CB electrons in calcium lanthanum aluminum oxide CaLaAl₃O₇ (P2₁, monoclinic) was studied in HSE06 + spin-orbit coupling, where its Seebeck coefficient at 900 K (doping 1e+18 per cm³) equals -549 μV/K, its Seebeck coefficient at 900 K (doping 1e+19 per cm³) equals -352 μV/K and its Seebeck coefficient at 900 K (doping 1e+20 per cm³) equals -166 μV/K.
Within r2SCAN meta-GGA, YScO2(O2) (Cm) (at 300 K) is found to have a frequency below which heat is carried (50%) of 95 cm-1 and a frequency below which heat is carried (90%) of 217 cm-1.
Within r2SCAN meta-GGA, TlAgV2O6 (C2/c) is found to have an isochoric specific heat at 298 K of 0.380 J/(g K).
Within r2SCAN meta-GGA, the lanthanum scandium sulfide LaScS₃ (Pnma, orthorhombic) (T = 600 K) is found to have a lattice thermal conductivity within one 100 nm grain (a) of 1.2 W/(m K), a lattice thermal conductivity within one 100 nm grain (b) of 1.2 W/(m K) and a lattice thermal conductivity within one 100 nm grain (c) of 1.0 W/(m K).
BaSrTe2 (R-3m) was studied in r2SCAN+rVV10, where its vibrational free energy (50 K) equals 15 meV/atom, its vibrational free energy (100 K) equals 7 meV/atom, its vibrational free energy (200 K) equals -25 meV/atom, its vibrational free energy (298 K) equals -68 meV/atom, its vibrational free energy (600 K) equals -247 meV/atom and its vibrational free energy (1000 K) equals -545 meV/atom.
Within r2SCAN meta-GGA, AlB2-type MnB₂ is found to have a mean linear thermal expansion (1000 K) of 11.1 ppm/K.
MgCN₂ (P6₃/mmc, hexagonal) was studied in r2SCAN meta-GGA, where its electron Frohlich coupling equals 2.54, its electron polaron binding equals 185 meV, its electron polaron mass equals 1.3 m_e, its hole Frohlich coupling equals 3.59, its hole polaron binding equals 267 meV and its hole polaron mass equals 4.7 m_e.
the yttrium aluminum carbide Y₅Al₃C₄ (P4/mbm, tetragonal) was studied in r2SCAN meta-GGA, where its phonon-limited resistivity at 300 K equals 95.0 μΩ cm.
Within r2SCAN+U, NiIrTeO₆ (P-31c, trigonal) is found to have a rms displacement along one axis at 0 K (Ni) of 0.041 Å, a rms displacement along one axis at 0 K (Ir) of 0.026 Å, a rms displacement along one axis at 0 K (Te) of 0.029 Å and a rms displacement along one axis at 0 K (O) of 0.053 Å.
Within r2SCAN meta-GGA, intermetallic Sr₃Al₂Sn₂ (Immm, orthorhombic) is found to have a root mean square Fermi speed of 0.47 ×10⁶ m/s, a coupling weighted logarithmic mean phonon energy of 14 meV, a coupling weighted root mean square phonon energy of 16 meV, a lambda times mean square phonon energy of 95 meV², a phonon energy below which half of lambda lies of 13 meV and a highest phonon energy of 49 meV.
Within r2SCAN+rVV10, Hf₂SeS₃ (P-3m1, trigonal) is found to have a mean on site force constant (Hf) of 182 N/m, a mean on site force constant (Se) of 132 N/m and a mean on site force constant (S) of 137 N/m.
Within r2SCAN + spin-orbit coupling, holes in Bi2B8O15 (P-1) is found to have a highest power factor over relaxation time (300 K) of 3.2 ×10¹⁰ W/(m K² s), a highest power factor over relaxation time (600 K) of 5.9 ×10¹⁰ W/(m K² s) and a highest power factor over relaxation time (900 K) of 9.0 ×10¹⁰ W/(m K² s).
WO3 (P-421m) was studied in r2SCAN meta-GGA, where its percent change of axes for 1 percent of volume (a) equals 0.25 and its percent change of axes for 1 percent of volume (c) equals 0.51.
CB electrons in mercury cadmium selenide HgCdSe₂ (Cm, monoclinic) was studied in r2SCAN + spin-orbit coupling (remark: The undoped crystal's own electrons and holes change the coefficient by 10 μV/K or more up to 10¹⁸ per cm³ at 600 K and up to 10¹⁹ at 900 K, and the second set's often at heavier doping and lower temperature too. Those values hang on the gap, and on giving electrons and holes the same relaxation time. r2SCAN usually makes a gap too narrow. HSE06 gives these bands a gap of 0.54 eV), where its highest power factor over relaxation time (300 K) equals 0.50 ×10¹⁰ W/(m K² s), its highest power factor over relaxation time (600 K) equals 1.8 ×10¹⁰ W/(m K² s) and its highest power factor over relaxation time (900 K) equals 3.9 ×10¹⁰ W/(m K² s).
Holes in AlB2-type ZrB2 (P6/mmm) was studied in r2SCAN + spin-orbit coupling (remark: The undoped crystal's own electrons and holes change the coefficient by 10 μV/K or more up to 10²¹ per cm³ at 300 K, up to 10²¹ at 600 K and up to 10²¹ at 900 K, and the second set's often at heavier doping and lower temperature too. Those values, of which some even have their sign reversed, hang on the overlap, and on giving electrons and holes the same relaxation time. r2SCAN can close a real gap. HSE06 gives these bands no gap), where its Seebeck coefficient at 300 K (doping 1e+18 per cm³) equals -11 μV/K, its Seebeck coefficient at 300 K (doping 1e+19 per cm³) equals -11 μV/K, its Seebeck coefficient at 300 K (doping 1e+20 per cm³) equals -12 μV/K and its Seebeck coefficient at 300 K (doping 1e+21 per cm³) equals -14 μV/K.
P-type carriers in silver indium gallium selenide Ag₂InGaSe₄ (I-4, tetragonal) was studied in r2SCAN + spin-orbit coupling (remark: The undoped crystal's own electrons and holes change the coefficient by 10 μV/K or more up to 10¹⁸ per cm³ at 600 K and up to 10¹⁹ at 900 K, and the second set's often at heavier doping and lower temperature too. Those values, of which some even have their sign reversed, hang on the gap, and on giving electrons and holes the same relaxation time. r2SCAN usually makes a gap too narrow. HSE06 gives these bands a gap of 1.15 eV), where its Seebeck coefficient at 600 K (doping 1e+18 per cm³) equals 600 μV/K, its Seebeck coefficient at 600 K (doping 1e+19 per cm³) equals 420 μV/K, its Seebeck coefficient at 600 K (doping 1e+20 per cm³) equals 242 μV/K and its Seebeck coefficient at 600 K (doping 1e+21 per cm³) equals 109 μV/K.